Q: What does r2SCAN meta-GGA give for PtCd3 (I4/mmm)?
A: The magnetic moment is 0.0 μB per atom.

Q: What does r2SCAN meta-GGA give for K4BaP2 (#166)?
A: The magnetic moment is 0.0 μB per atom.